Task: estimate the r²SCAN result for Ge in bcc Mo at the Σ = 3 symmetric tilt boundary, GB plane (112), rotation axis [11̄0] (most stable site, solute coverage of 1 atom per 0.73 nm²).
Answer: nearest Mo neighbor distance of the Ge solute 2.69 angstrom, q_Bader of the Ge solute -0.60 e and V_Voronoi of the Ge solute 15.9 Å³